Simulation summary

At the DFT-HSE06 level, O11Sr4V4 [C2/c] shows a Young's modulus E from the HSE06 hybrid functional of 198 GPa, a rigidity modulus of 78 GPa, a bulk modulus of elasticity of 145 GPa and a minimum single-crystal shear modulus G_min of 65.6 GPa. At the DFT-r2SCAN level, Fe2Co5 [C2/m] shows a density of 8.59 g cm⁻³, an E_hull (compound itself excluded from the hull) of 11 meV per atom, an atomisation energy per atom of 4.82 eV/atom and a DOS at E_F of 0.70 per eV per atom. At the r2SCAN+DMFT at 600 K with a fixed double counting, paramagnetic level, Ge3SiTi4 [P21/m] shows a PM-state E_gap (DMFT) of 0.0 eV, a DMFT mass enhancement 1/Z of 1.16, a coefficient of the T-linear electronic heat capacity per formula unit in DMFT of 4.7 mJ/(mol K²), a largest equal-time local moment ⟨m_z²⟩^(1/2) from dynamical mean-field theory (DMFT) of 1.61 μB and a largest screened local moment along one axis from paramagnetic DMFT of 0.08 μB. According to PBEsol+DMFT at 600 K with a fixed double counting, paramagnetic, C5Ta2Zr3 [R-3m] has a PM-state E_gap (DMFT) of 0.0 eV, a DMFT mass enhancement 1/Z of 1.02, a coefficient of the T-linear electronic heat capacity per formula unit in DMFT of 6.4 mJ/(mol K²), a DMFT local moment μ_loc (instantaneous) of 1.605 μB and a DMFT persistent local moment of 0.00 μB. According to DFT-r2SCAN, CaRh4Y [F-43m] has an E_f of -0.63 eV/atom. At the DFT-r2SCAN level, Al2Fe3Ga [Pmmm] shows a rigidity modulus of 83 GPa and a tensile modulus of 207 GPa. According to r2SCAN, harmonic, Co3Mn2Si [P-3m1] has a min. optical phonon freq. at Γ (DFT-r2SCAN, neg. if imag.) of 217 cm⁻¹, a frequency of the top phonon branch at Γ at the r2SCAN level, ignoring LO-TO splitting of 317 cm⁻¹, a lowest r2SCAN vibrational frequency among modes that double the unit cell (negative for an imaginary mode) of 113 cm⁻¹, a frequency of the leading phonon instability in r²SCAN (negative, 0 if no mode is unstable) of 0 cm⁻¹, a maximum phonon frequency (r2SCAN) of 362 cm⁻¹ and a centre of gravity of the r²SCAN vibrational density of states of 254 cm⁻¹. At the DFT-r2SCAN level, MnO2Sr [P2/c] shows a compression modulus of 84 GPa.